DFT results

| Compound | Symmetry | System | Theory | Remark | Result |
|---|---|---|---|---|---|
| the gas-phase reaction CoCp2 → CoCp + Cp | - | - | CCSD(T)//PBE0-D3(BJ) | not checked against measurements; a ground state's spin is unsure; a large T1 diagnostic; the program warned about an electronic state | bond dissociation enthalpy at 298 K 428.8 kJ/mol |
| gas-phase reaction Ag(NEt2) → Ag + NEt2 | - | - | ωB97M(2)//PBE0-D3(BJ) | not checked against measurements | bond dissociation enthalpy at 298 K 132.8 kJ/mol |
| the reaction CH3N(CH)CHCH(O)N(CH3)CH3* → CH3N(C)CHCH(O)N(CH3)CH3* + H* on Co(0001) | - | - | RPBE//rev-vdW-DF2 | - | activation barrier from the adsorbed reactant 0.48 eV |
| S substituting for Al at the coincidence interface of NiAl(110) with Ru(0001) | - | one solute atom per 0.93 nm², matched at 8:15 surface cells, rotated by 30°, Ru strained by -0.2% and -2.2% | r2SCAN | not checked against measurements; an idealized interface, with no sites tried inside the Ru; the conductor would break within itself first | free-surface segregation energy from a substitutional site in bulk NiAl (negative if bound) (solute on the NiAl fracture surface) -2.12 eV |
| silicon carbide (SiC) | #186 | 4H polytype, in shear on (11-20) along [0001], other stresses relaxed | r2SCAN | - | volume change (at 21% shear strain) -0.3 %; volume change (at 24.5% shear strain) -0.4 %; volume change (at 28% shear strain) -0.5 %; volume change (at 31.5% shear strain) -0.6 % |
| amorphous In-Ga-Zn oxide (In:Ga:Zn = 1:4:1) | - | In atom (bonded to 4 O; to 5 O without the defect; 3.93 Å from the defect) at an O vacancy holding one H (charge -1; as H on metal; the missing O was bonded to 1 In and 2 Ga; nearest metals Ga at 1.7 Å, In at 1.8 Å, Ga at 2.3 Å, Ga at 3.2 Å and Ga at 3.3 Å) | HSE06 on r2SCAN geometries | such values missed their lab check, which had only other elements; a learned potential made the glass; metals trap two of the electrons, and in HSE06 such forms are almost never as stable as charge +1 | quadrupole coupling C_Q of ¹¹⁵In 335 MHz |
| V_Si near the interface of Si0.75Ge0.25 grown pseudomorphically on Si(001) | - | 7.5 Å into the Si from interface 1, at a site bonded to 4 Si | HSE06 | one site in one model | net spin moment (charge state +2) 0.00 μB; shortest distance across the vacancy, Si-Si (charge state +2) 3.88 Å |
| InGaZnO4 (amorphous, low density, 4.75 g/cm³) | - | In atom (bonded to 5 O; 2.82 Å from the defect) at interstitial H (charge +1; as a hydroxyl; nearest metals Zn at 2.5 Å, Ga at 2.6 Å, Zn at 2.6 Å, In at 2.6 Å and In at 2.8 Å) | r2SCAN | such values missed their lab check, which had only other elements; a learned potential made the glass | quadrupole coupling C_Q of ¹¹⁵In 103 MHz; field-gradient asymmetry η 0.80 |
| clean Si(001)-2×1, with its top layer of Ge | - | reaction P (adatom) + Ge (top layer) → P (top layer) + Ge (adatom) (an adatom's exchange into the top layer), 2.36 nm² cell | HSE06-D3(BJ)//r2SCAN+rVV10 | not checked against measurements | reaction energy -0.20 eV |
| Ir(111) with a quarter monolayer of O adsorbed at fcc hollows in a (2×2) pattern | - | surface Ir atom (bonded to H and 9 Ir, and to Si of the adsorbate; 1.1 Å below the adsorbate-free surface's top heavy atom; one of 2 alike) beside reacted SiH3(NiPr2) (split into C6H14NSi (on Ir and O), 2 × H (on Ir) and OH (with O from the slab, with no bond to the surface)), coverage 0.98 per nm² | r2SCAN ΔSCF on r2SCAN+rVV10 geometries | its lab check passed, but had no case like this; other products may be lower | core-level Ir 4f7/2 binding energy (from the Fermi level, calibrated to one measured line) 60.65 eV; core-level Ir 4f7/2 binding-energy shift (relative to the substrate's own line) -0.16 eV; initial-state part of the Ir 4f7/2 shift (relative to the substrate's own line) -0.45 eV; final-state (screening) part of the Ir 4f7/2 shift (relative to the substrate's own line) 0.29 eV |
| the gas-phase ion-pair formation e⁻ + CuCp(CO) → CuCp⁻ + CO⁺ + e⁻ | - | - | PBE0-D3(BJ)//ωB97X-D3(BJ) | not checked against measurements; a structure keeps a stray imaginary mode | thermochemical threshold energy at 0 K 15.19 eV |
| Pt_Cu in CuAl2(001) (θ phase, Al-terminated, site depth 3.5 Å) | - | - | r2SCAN+rVV10 on rescaled rev-vdW-DF2 geometries | the same calculation in rev-vdW-DF2 missed its lab check on pure metals | substitution energy (Pt taken from solid Pt, Cu returned to solid Cu) -1.90 eV |
| heavily arsenic-doped 4H-SiC (P6_3mc) with 1.56% carbon-site substitution (7.6×10²⁰ cm⁻³) | - | periodic array of neutral dopants, site beside 4 Si (hexagonal), at the undoped r2SCAN lattice, site symmetry 3m, no spin-orbit coupling | LAK on r2SCAN geometries | not checked against measurements; another form is close in energy, and other methods may prefer it | dopant scattering potential for electrons (rms matrix element times cell volume, between states 1.18 Å⁻¹ apart and 0.00 eV from the band edge) 140 eV Å³ |
| gaseous BCl2(OSiMe3) | - | name: dichloro(trimethylsiloxy)borane | r2SCAN-D4//ωB97X-D3(BJ) | not checked against measurements; the ion is at best metastable | anion vertical detachment energy 1.67 eV |
| V_O near the interfaces of SiO2 on the two polar faces of 4H-SiC | - | 1.7 Å into the amorphous SiO2 from interface 2, the C face, (000-1), of 4H-SiC against SiO2, at a site bonded to 2 Si | HSE06 | one site in one model; a metastable level; this method missed its lab check | transition level above valence band of amorphous SiO2 (+1/0) 3.08 eV; transition level below conduction band of amorphous SiO2 (+1/0) 4.39 eV |
| wet-etch reaction in which aqueous NH2O⁻ breaks the Si-Si bond of silicon modeled as a Si(SiH3)2(OH)-SiH3 cluster | - | 3 further explicit waters, etchant at 1 mol/L, associative path | ωB97M-V/SMD//B3LYP-D4 | this method missed its lab check | Gibbs energy barrier at 25 °C (largest rise from the reactants or any minimum reached first) 36.3 kJ/mol; log10 of the Eyring rate per bond in s⁻¹ (25 °C, 1 mol/L of etchant) 6.4 |
| uncovered (111) face of copper | - | C atom (in C4FeO4; bonded to O and Fe; one of 2 alike) of reacted Fe(CO)5 (split into C4FeO4 (on Cu) and CO (on Cu)), coverage 1.14 per nm² | r2SCAN+rVV10 | other products may be lower | bond length C-O 1.15 Å; bond length C-Fe 1.76 Å; height above the adsorbate-free surface's top heavy atom 2.7 Å |
| Σ57 (774)[1-10] symmetric tilt grain boundary in bcc Ta | - | - | r2SCAN + Landauer transport | this method missed its lab check; may not be converged | specific resistance 0.667 fΩ m²; mean electron reflection probability 53.3 %; Landauer conductance per area 0.7995 ×10¹⁵ S/m² |
| the reaction CH3C(CH)C(CH2)CH3* → CH3C(C)C(CH2)CH3* + H* on Ru/Si-terminated CsCl-type RuSi(110) | - | - | r2SCAN+rVV10//rev-vdW-DF2 | not checked against measurements | reaction energy (each species adsorbed separately) 0.21 eV |
| polar orthorhombic (Pca21) HfO2 with Si on 6.25% of the cation sites | - | (111) film at 0% biaxial strain, one quasi-random Hf30Si2O64 cell | r2SCAN+rVV10 | - | volume per cation site 32.94 Å³; mean polar displacement of the anions from their fluorite sites 0.221 Å; mean in-plane stress (positive if tensile) -0.4 GPa |
| amorphous TiO2 with 4.1 OH/nm² | - | reaction O-H* + MoCl5 → O-MoCl4* + HCl at a full inhibitor layer of aniline (bound by aniline + OH* → C6H6N* + H2O; 2.7 per nm²), 1.46 nm² cell | rev-vdW-DF2//r2SCAN+rVV10 | not checked against measurements; from a constrained structure, not a true saddle; its electronic state is in doubt; one patch of a glass that a learned potential made; the products lie above the transition state | transition-state energy (relative to the separated reactants) -0.19 eV; shift of the transition-state energy by the inhibitor (inhibited less uninhibited surface, each at its best site) 0.52 eV |
| In-Ga-Zn oxide (amorphous, 1:1:2 metal atomic ratio) | - | O atom (bonded to 1 In, 1 Ga and 2 Zn; 3.07 Å from the defect) at interstitial H (charge -1; as a hydroxyl; nearest metals Ga at 2.5 Å, In at 2.7 Å, Ga at 2.8 Å, In at 3.0 Å and Zn at 3.1 Å) | LAK on r2SCAN geometries | such values missed their lab check; a learned potential made the glass; the structure isn't a minimum in HSE06; metals trap two of the electrons, and in HSE06 such forms are almost never as stable as charge +1; includes a lasting rearrangement of the glass | quadrupole coupling C_Q of ¹⁷O 2.22 MHz |
| amorphous In-Ga-Zn oxide (In:Ga:Zn = 5:1:6) | - | O atom (bonded to 1 In and 3 Zn; 3.87 Å from the defect) at interstitial H (charge +1; as a hydroxyl; nearest metals Zn at 2.4 Å, Zn at 2.4 Å, In at 2.5 Å, Zn at 2.8 Å and In at 2.9 Å) | HSE06 on r2SCAN geometries | such values missed their lab check; a learned potential made the glass | quadrupole coupling C_Q of ¹⁷O 1.55 MHz |
| clean Si0.25Ge0.75(001)-2×1 | - | band of the umbrella of GeH3 bonded to Si (one mode per cell) at the reacting site after the step GeH4(g) → GeH3* + H* (at the two atoms of one dimer (bare Si and bare Si)), 2.5 nm² cell | rev-vdW-DF2 | the product may have lower forms | harmonic wavenumber 747 cm-1 |